Task: estimate the r²SCAN+rVV10//rev-vdW-DF2 result for NH2 adsorbed on Ir(111) precovered with 3.1 acac per nm² (1.61 nm² cell, acac: acetylacetonate) (remark: the same calculation in rev-vdW-DF2 missed its lab check on clean surfaces; the layer rearranges into a lower form than its reference; the layer has a lower arrangement that the search missed; the search may have missed a lower arrangement of the layer; the clean surface's cell may differ in width).
Answer: ΔE_ads relative to the clean surface (positive = weaker adsorption) 0.75 eV

Q: What does one-shot HSE06 on r²SCAN+rVV10 orbitals and geometries give for a slab model of the orthorhombic Pca21 HfO2 (110) surface (free-standing, 8 cation layers) (P ∥ c, 1 HCl(ads) per face, 36 Å² cell) (remark: not checked against measurements; sensitive to the arrangement of H; the k-mesh can miss a band edge)?
A: The average bulk-based EA of the two surfaces is 2.58 eV.

Q: What does rev-vdW-DF2 give for CH3NCH2_ad → CH2NCH2_ad + H_ad on PtSi (011) (Si-terminated, axes b < a < c) (remark: this method missed its lab check; the barrier may be too low, as DFT didn't follow the whole path)?
A: The reaction barrier measured from the adsorbed reactant is 1.15 eV and the Ea,app (from the gas-phase reactant) is -0.81 eV.

Task: estimate the PBE0-D3(BJ) on r²SCAN+rVV10 geometries result for one H2 molecule in amorphous phase of TiSi2O6 (single-cell bottleneck in a ring containing 2 titanium, 4 silicon and 6 oxygen atoms, center-to-nearest-atom distance 1.94 Å in the pristine glass, closest approach 2.26 Å between H and O) (remark: not checked against measurements; a learned potential made the glass; counted from a lower form of the glass).
Answer: percolation barrier for diffusion through the glass, measured from the deepest site 0.45 eV